Simulation summary

* H_i near the SiO2/4H-SiC interface, polar (0001) and (000-1) faces, 1.5 Å into the amorphous SiO2 from interface 2, the C face, (000-1), of 4H-SiC against SiO2, bonded to 2 O at charge +1, bonded to 1 O at charge -1: hybrid DFT (HSE06) (remark: one site in one model; a metastable level; includes a wider rearrangement of the stack; the H stays a proton, with its electrons on the stack's own atoms; not converged with the cell's size; its depth differs with its charge; this method missed its lab check) ε(0/-1) − E_VBM, 4H-SiC 1.32 eV, 0/-1 charge-transition level with respect to the 4H-SiC CBM, positive below it 1.81 eV, (0/-1) charge transition level above the a-SiO2 VBM 3.61 eV, trap level (0/-1) below EC of a-SiO2 3.86 eV